{"compound": "Si–O bond-breaking reaction in H3PO4-assisted aqueous hydrolysis of a low-k organosilicate, modeled by the Si(CH3)3-OH cluster", "system": "3 additional explicit water molecules, 1 M etchant, associative mechanism", "method": "LC-ωPBE-D3(BJ)/SMD//B3LYP-D4", "remark": "this method missed its lab check; in ωB97M-V/SMD it lies below a neighboring minimum, so is no barrier from that side", "free energy of the second transition state (Si–O bond breaking and hydrogen transfer) with respect to the isolated reactants at 25 °C [kJ/mol]": 77.3}
{"compound": "aqueous cleavage of the Si-O bond of Si(OH)3-OC(O)CH3 (a cluster model of deposited SiO2) by water", "system": "neat H₂O, associative path, 3 added explicit H₂O", "method": "LC-ωPBE-D3(BJ)/SMD//B3LYP-D4", "remark": "this method missed its lab check; no saddle was found, so a constrained structure stands in for it", "free energy of the second transition state (Si–O bond breaking and hydrogen transfer) with respect to the isolated reactants at 25 °C [kJ/mol]": 43.5}
{"compound": "H2O2-mediated Zr–O bond scission in the ZrO2 model cluster Zr(OH)F2-OZr(OH)3 in water without cleavage of the etchant's O–O bond", "system": "3 additional explicit waters, etchant concentration 1 mol/L, via initial coordination of the entering group to the metal", "method": "PBE0-D3(BJ)/SMD//B3LYP-D4", "remark": "this method missed its lab check; in ωB97M-V/SMD it lies below a neighboring minimum, so is no barrier from that side; includes the metal's uptake of water; the metal may hold too few waters; forms with a further bridge, which can be much lower, were left out", "free energy of the hydrogen-transfer transition state TS2 with respect to the isolated reactants at 25 °C [kJ/mol]": -69.8}
{"compound": "aqueous cleavage of the Sn-O bond of Sn(OH)3-OIn(OH)2(H2O) (a cluster model of an oxide of In, Ga, Zn or Sn, such as IGZO or ITO) by HCl", "system": "via initial addition of the incoming ligand to the metal, 1 M etchant as a preformed complex, 3 added explicit waters", "method": "r²SCAN-D4/SMD//B3LYP-D4", "remark": "this method missed its lab check; includes the metal's uptake of water; the metal may hold too few waters; forms with a further bridge, which can be much lower, were left out", "ΔG(isolated reactants → transition state 2) for cleavage of the Sn–O bond at 25 °C [kJ/mol]": -100.4, "ΔG of the product complex vs. separated reactants (25 °C) [kJ/mol]": -118.0}